crystal  space group  system  functional  remark  surface energy σ [J m⁻²]
Ti4VGe3  I4/mcm  (101) surface, 11.1 Å film  r²SCAN  -  2.00
tetragonal LaIr<sub>2</sub>GaGe  P4/nmm  (100) surface plane, 12.6 Å film  HISS  doubtful: it includes the strain energy of another functional's geometry  1.49
orthorhombic Y<sub>6</sub>Rh<sub>5</sub>Ga  Immm  (001) surface plane, 7.2 Å film  HSE  doubtful: it includes the strain energy of another functional's geometry  1.31
rhombohedral AgCrTe<sub>2</sub>  R-3m  (11-20) surface plane, 3.9 Å film  r2SCAN+SOC  -  0.36
Nb10Mo  C2/m  (001) surface, 12.3 Å film  MACE-MPA-0 (machine-learned potential)  -  2.50
orthorhombic Cs<sub>2</sub>Sb  Pnma  (110) surface plane, 8.8 Å film  N12  doubtful: it includes the strain energy of another functional's geometry  0.17
PdAgO2  P2/m  (001) surface, 8.4 Å film  GGA-PBEsol  -  0.96
orthorhombic SrNbO<sub>3</sub>  Pnma  (100) surface plane, 5.7 Å film  HISS  doubtful: it includes the strain energy of another functional's geometry  1.22
tetragonal Y<sub>5</sub>Sc<sub>4</sub>Rh<sub>4</sub>  I4/m  (110) surface plane, 8.3 Å film  r²SCAN  -  1.20
tetragonal Sc<sub>5</sub>CoAg<sub>4</sub>  P4/mmm  (110) surface plane, 4.6 Å film  HSE  doubtful: it includes the strain energy of another functional's geometry  1.27
ReGa3  P42/mnm  (100) surface, 9.7 Å film  SevenNet-l3i5 (machine-learned potential)  -  1.36
rhombohedral TaNb<sub>2</sub>WC<sub>4</sub>  R3m  (11-20) surface plane, 7.8 Å film  r2SCAN+SOC  doubtful: it includes the strain energy of another functional's geometry  3.06